Simulation summary

* IRb2Sn (I-42m): r2SCAN+rVV10 total magnetic moment per atom 0.00 μB per atom
* La3Mo20Na3S46 (P1): r2SCAN+rVV10 total magnetic moment per atom 0.00 μB per atom
* AgBiSeBr2 (C2/m): HSE06+D3 total magnetic moment per atom 0.00 μB per atom
* CaCu4Au (F-43m): r2SCAN total magnetic moment per atom 0.00 μB per atom